With hybrid DFT (HSE06), we obtain for CuFr5O2Po in P4/mmm a calculated electronic band gap of 1.30 eV. Calculations on AlCd2 in P-62m with DFT-PBEsol yield a calculated electronic band gap of 0.00 eV. Calculations on AgRu2 in I4/mcm with HISS yield a calculated electronic band gap of 0.00 eV. With HISS, we obtain for GaPt2Zn in I4/mmm a calculated electronic band gap of 0.00 eV. With DFT (r2SCAN), we obtain for Al5P3Sb2 in R3m a calculated electronic band gap of 0.68 eV. Calculations on La2O5Pd2 in P4_2/m (strained +1.5% in shear between [001] and [110]) with hybrid DFT (HSE06) yield a calculated electronic band gap of 2.86 eV. With HSE06+D3(BJ), we obtain for BeS in P-3m1 a calculated electronic band gap of 4.51 eV. As measured, BeS (F-43m) has a band gap of 5.5 eV. With vdW-DF-cx, we obtain for H2Mg2O3 in P-3m1 a calculated electronic band gap of 3.92 eV.